Calculated properties

Ti2TaVGe2 (space group P-4m2) was studied in DFT (PBEsol) (remark: without LO-TO splitting), where its maximum zone-center phonon frequency (no LO-TO splitting) equals 319 cm^-1.
Within DFT (PBEsol), CsH2N (space group Cm) (-1% biaxial strain in the (100) plane) is found to have a lowest q = 0 optical phonon frequency ν<sub>opt</sub> (minus sign if imaginary) of 66.14 cm^-1, a mean electronic dielectric constant ε<sub>∞</sub> of 2.967 and a directionally averaged long-wavelength refractive index of 1.723.